Calculated properties

Calculations on a Ge dangling bond (backed by three Ge) near the interface of HfO2 on Ge(001) (0.7 Å into the Ge from interface 2, the lower (001) face of Ge against HfO2, total charge 0, reaction: Ge-H + HF → Ge-F + H2) with HISS (remark: one path at one site in one model; an end point may not be fully relaxed; the path dips below its start; not checked against measurements) yield an E(initial) w.r.t. isolated passivated site (q = 0) + gas-phase HF of -0.62 eV.